{"compound": "clean Cu(111) surface", "system": "reaction Si(OH)(OtBu)3 → C12H27O4Si* + H* (by O-H scission; Si(OH)(OtBu)3 = tris(tert-butoxy)(hydroxy)silane), 10 Pa gas pressure, 1.48 nm² cell", "method": "transition-state theory on optB88-vdW//r²SCAN+rVV10", "remark": "r2SCAN+rVV10 missed its lab check on sticking probabilities; assumes that the H is carried off", "log₁₀ of the net reaction rate per surface site (s⁻¹) at 150 °C, side reactions ignored": 2.5, "log₁₀ of the net reaction rate per surface site (s⁻¹) at 250 °C, side reactions ignored": 1.8, "log₁₀ of the net reaction rate per surface site (s⁻¹) at 350 °C, side reactions ignored": 1.3, "log₁₀ of the net reaction rate per surface site (s⁻¹) at 450 °C, side reactions ignored": 0.9}
{"compound": "methylated a-SiO2 (SiOCH model) with 2.8 Si-CH3 and 1.4 OH per nm²", "system": "reaction PhPO3H2 → C6H6O3P* + H* (by O-H scission, opening one of the surface's Si-O bonds; PhPO3H2 = phenylphosphonic acid), 10 Pa gas pressure, 1.45 nm² cell", "method": "transition-state theory on HSE06-D3(BJ)//r²SCAN+rVV10", "remark": "r2SCAN+rVV10 missed its lab check on sticking probabilities; a lower path may exist; one patch of a glass that a learned potential made; the product can fall back, so it assumes a further step that takes 1 s; the slab may have a lower form; with estimated vibrations", "log₁₀ of the net reaction rate per surface site (s⁻¹) at 150 °C, side reactions ignored": -10.4, "log₁₀ of the net reaction rate per surface site (s⁻¹) at 250 °C, side reactions ignored": -9.5, "log₁₀ of the net reaction rate per surface site (s⁻¹) at 350 °C, side reactions ignored": -10.5, "log₁₀ of the net reaction rate per surface site (s⁻¹) at 450 °C, side reactions ignored": -11.2}
{"compound": "bare cubic TaN(100), distorted", "system": "reaction C4H10O3P* + H2O → BuPO3H2 + OH* at a full inhibitor layer of butylphosphonic acid (bound by BuPO3H2 → PC4H10O3* + ½ H2; 5.2 per nm²), 1.54 nm² cell", "method": "rev-vdW-DF2//r²SCAN+rVV10", "remark": "r2SCAN+rVV10 missed its lab check on layers' densities and losses; the ideal slab's distortion is peculiar to this cell; the reference surface relaxed to a lower form", "activation barrier relative to the adsorbed state [eV]": 0.44, "ΔE_TS (vs. separated reactants) [eV]": 0.34}
{"compound": "a-Si3N4 surface bearing 4.3 NH2 groups and 4.3 NH groups per nm²", "system": "HfCl4 adsorbed on a full inhibitor layer of (3-aminopropyl)triethoxysilane (bound by APTES → SiC9H22NO3* + H*; 1.7 per nm²), 1.16 nm² supercell", "method": "ωB97M-V//r²SCAN+rVV10", "remark": "not checked against measurements; one patch of a glass that a learned potential made; the reference layer relaxed to a lower form; the slab has a lower form", "adsorption energy for molecular (undissociated) adsorption, negative if favorable [eV]": -1.95}